Compound & Symmetry & System & Theory & Remark & Result \\
\hline
Zr2Al2O7 with an amorphous structure & - & one H2 molecule, lowest-energy solute site in one amorphous cell, centred 2.57 Å from the nearest atom of the solute-free host, minimum solute–host separation r(H–O) = 2.24 Å & r2SCAN+rVV10 & not checked against measurements; a learned potential made the glass; for the intact gas, which may also react with the glass & incorporation energy relative to the isolated gas species (negative if bound) 0.02 eV; change in zero-point energy on dissolution 0.13 eV \\
Nb4N3 & I4/mmm, No. 139 & bound F–vacancy pair, with the vacancy on the N site,, energetically preferred inequivalent N site, F surrounded by 6 Nb, with vacancy formation, μ(F) set by HF giving off H2, removed N relative to the element & r2SCAN+rVV10 on rescaled r2SCAN geometries & not checked against measurements & heat of solution without zero-point correction 3.28 eV; solution energy with zero-point vibrational energy (ZPVE) evaluated at the r2SCAN level 3.22 eV \\
dititanium nitride (Ti2N) & P42/mnm, No. 136 & bound S–vacancy pair, with the vacancy on the N site,, S coordinated by 6 Ti, vacancy formation energy included, S from H2S releasing H2, removed N referenced to elemental N & RPBE on rescaled r2SCAN geometries & not checked against measurements & heat of solution without zero-point correction 2.34 eV; solution energy with zero-point vibrational energy (ZPVE) evaluated at the r2SCAN level 2.29 eV \\
ruthenium monosilicide (RuSi) & Pm-3m, No. 221 & In interstitial (In_i) & PBEsol on r2SCAN geometries & not checked against measurements; it pushes an atom of Si off its site & In defect formation energy (reference: elemental bulk In) 8.09 eV \\
MoP & P-6m2 & Hf on Mo's site, rich limits set by the pure elements or spontaneous vacancies, ignoring other compounds & PBEsol on r2SCAN geometries & not checked against measurements & solution energy of Hf under Mo-rich conditions, relative to bulk Hf -0.54 eV; solution energy of Hf under P-rich conditions, relative to bulk Hf -2.07 eV \\
molybdenum hemicarbide (Mo2C) & Pbcn, No. 60 & Os incorporated on the Mo sublattice (Os_Mo), element-rich limits at μi = μi(pure element) or where a vacancy formation energy reaches zero, other compounds neglected & PBEsol on r2SCAN geometries & not checked against measurements & solution energy of Os under Mo-rich conditions, relative to bulk Os 1.19 eV; solution energy of Os under C-rich conditions, relative to bulk Os 0.89 eV \\
nickel disilicide (NiSi2) & Fm-3m, No. 225 & vanadium incorporated on the Ni sublattice, element-rich limits at μi = μi(pure element) or where a vacancy formation energy reaches zero, other compounds neglected & r²SCAN & not checked against measurements & solution energy of V under Ni-rich conditions, relative to bulk V 0.41 eV; solution energy of V under Si-rich conditions, relative to bulk V 0.07 eV \\
TiSi2 & Cmcm & interstitial Cl, most stable site, Cl next to 4 Si and 3 Ti, host Si displaced off the lattice sites, Cl taken from HCl with release of H2 & r²SCAN & not checked against measurements & heat of solution without zero-point correction 6.96 eV; ZPE-corrected solution energy 6.98 eV \\